- first transition state in the aqueous cleavage of the Zn-O bond of Zn(OH)(H2O)2-OZn(OH)(H2O)2 (a cluster model of an oxide of In, Ga, Zn or Sn, such as IGZO or ITO) by HF, 3 further explicit waters, etchant at 1 mol/L, a path on which the metal first binds the new group; at this point: Zn-F forms: ωB97M-V/SMD//B3LYP-D4 Zn-O Wiberg bond order (bond to the leaving group) 0.19